Simulation summary

Y2TiAl3 (R-3m, no. 166)
functional: DFT (r2SCAN)
N_4d(EF) of Y in states/(eV·Y atom): 0.31
N_3d(EF) of Ti in states/(eV·Ti atom): 0.72
N_3p(EF) of Al in states/(eV·Al atom): 0.10

MgTaFe4 (F-43m, no. 216)
functional: DFT (r2SCAN)
N_5d(EF) of Ta in states/(eV·Ta atom): 0.38
N_3d(EF) of Fe in states/(eV·Fe atom): 0.33

MnFe2Ru (F-43m)
functional: DFT (r2SCAN)
N_3d(EF) of Mn in states/(eV·Mn atom): 0.53
N_3d(EF) of Fe in states/(eV·Fe atom): 0.59
N_4d(EF) of Ru in states/(eV·Ru atom): 0.62

ordered Zr0.5Ti0.5Te2 (C2/m, no. 12)
functional: r2SCAN+rVV10
N_4d(EF) of Zr in states/(eV·Zr atom): 0.41
N_3d(EF) of Ti in states/(eV·Ti atom): 0.79
N_5s(EF) of Te in states/(eV·Te atom): 0.005
N_5p(EF) of Te in states/(eV·Te atom): 0.15

LaY3Co (C2/m, no. 12)
functional: DFT (r2SCAN)
N_5d(EF) of La in states/(eV·La atom): 0.78
N_4f(EF) of La in states/(eV·La atom): 0.082
N_4d(EF) of Y in states/(eV·Y atom): 0.81
N_3d(EF) of Co in states/(eV·Co atom): 0.23

Mg3Ga8 (C2/m, no. 12)
functional: DFT (r2SCAN)
N_4s(EF) of Ga in states/(eV·Ga atom): 0.11
N_4p(EF) of Ga in states/(eV·Ga atom): 0.30

Ti4C3P (R-3m, no. 166)
functional: DFT (r2SCAN)
N_3d(EF) of Ti in states/(eV·Ti atom): 0.34
N_2p(EF) of C in states/(eV·C atom): 0.060
N_3p(EF) of P in states/(eV·P atom): 0.16

YAl8 (Pnma, no. 62)
functional: DFT (r2SCAN)
N_4d(EF) of Y in states/(eV·Y atom): 0.58
N_3p(EF) of Al in states/(eV·Al atom): 0.23

ScTiP2 (R-3m, no. 166)
functional: DFT (r2SCAN)
N_3d(EF) of Sc in states/(eV·Sc atom): 0.38
N_3d(EF) of Ti in states/(eV·Ti atom): 1.42
N_3p(EF) of P in states/(eV·P atom): 0.12

ScRu2Sn2 (Pmmn, no. 59)
functional: DFT (r2SCAN)
N_3d(EF) of Sc in states/(eV·Sc atom): 0.46
N_4d(EF) of Ru in states/(eV·Ru atom): 0.62
N_5s(EF) of Sn in states/(eV·Sn atom): 0.053
N_5p(EF) of Sn in states/(eV·Sn atom): 0.39

Pd2Au5Al (Pbam)
functional: DFT (r2SCAN)
N_4d(EF) of Pd in states/(eV·Pd atom): 0.22
N_5d(EF) of Au in states/(eV·Au atom): 0.074
N_3p(EF) of Al in states/(eV·Al atom): 0.32

CrRuIr6 (P4/mmm, no. 123)
functional: DFT (r2SCAN)
N_3d(EF) of Cr in states/(eV·Cr atom): 0.73
N_4d(EF) of Ru in states/(eV·Ru atom): 1.10
N_5d(EF) of Ir in states/(eV·Ir atom): 0.59

Ca2RhZn (Amm2, no. 38)
functional: DFT (r2SCAN)
N_3d(EF) of Ca in states/(eV·Ca atom): 0.26
N_4d(EF) of Rh in states/(eV·Rh atom): 0.37
N_3d(EF) of Zn in states/(eV·Zn atom): 0.007

CeYC2Br2 (Cm, no. 8)
functional: r2SCAN+rVV10
N_5d(EF) of Ce in states/(eV·Ce atom): 0.52
N_4f(EF) of Ce in states/(eV·Ce atom): 0.91
N_4d(EF) of Y in states/(eV·Y atom): 0.41
N_2p(EF) of C in states/(eV·C atom): 0.20
N_4p(EF) of Br in states/(eV·Br atom): 0.035

VCrRh2 (P4/mmm, no. 123)
functional: DFT (r2SCAN)
N_3d(EF) of V in states/(eV·V atom): 1.17
N_3d(EF) of Cr in states/(eV·Cr atom): 0.61
N_4d(EF) of Rh in states/(eV·Rh atom): 0.32

V6CrMn2 (C2/m, no. 12)
functional: DFT (r2SCAN)
N_3d(EF) of V in states/(eV·V atom): 0.99
N_3d(EF) of Cr in states/(eV·Cr atom): 0.43
N_3d(EF) of Mn in states/(eV·Mn atom): 0.39